According to PBEsol, Au3In5Sn3Sb [Amm2] (-1.5% biaxial strain in the (001) plane) has a maximum distance from Sb to its first-shell neighbors of 3.127 Å and an out-of-plane strain ε_⊥ for the (001) orientation of 2.191 %.